second transition state in the aqueous cleavage of the Si-O bond of Si(OSiH3)(CH3)2-OSiH3 (a cluster model of a low-k organosilicate) by water, 3 further explicit waters, in pure water, associative path; at this point: H transfer | ωB97M-V/SMD//B3LYP-D4 | Si-O Wiberg bond order (bond to the leaving group) 0.48 | intrinsic atomic orbital charge on the central Si 1.66 e | intrinsic atomic orbital charge on the leaving O -1.01 e
the third transition state in the aqueous cleavage of the Si-O bond of SiF3-OSiF3 (a cluster model of SiO2) by acid hydrolysis with H3O⁺, 3 further explicit waters, etchant at 1 mol/L, associative path; at this point: Si-O breaks and H transfer | ωB97M-V/SMD//B3LYP-D4 | Si-O Wiberg bond order (bond to the leaving group) 0.20 | intrinsic atomic orbital charge on the central Si 2.09 e | intrinsic atomic orbital charge on the leaving O -0.96 e